With HSE06, we obtain for a thallium dopant on an indium site (site 1 of 2) in Au1 In3 Mg12 (P4/mmm, #123) (1 in 6) a N(E) within ~0.4 eV of E<sub>F</sub> of 0.382 states/eV per atom.
With DD-RSH-CAM, we obtain for a neutral V vacancy in PbBiVO5 (P-1) (32-atom cell) a calculated largest energy gap near the Fermi level of 2.833 eV, a calculated gap between the highest occupied and lowest unoccupied levels of 2.833 eV, a total spin moment per cell of 1 μ_B and a largest atomic spin magnetic moment of 0.562 μ_B.
Calculations on the (1 0 0) Ge2 Si3 surface (C2/c, #15) (8.7 Å film, hydrogen-capped) with LDA yield an ionisation energy of 5.08 eV.
Calculations on As1 Ge2 Pd6 (P-62m, #189) with PET-OMat-S (machine-learned potential) yield an E<sub>f</sub> of -0.48 eV atom⁻¹.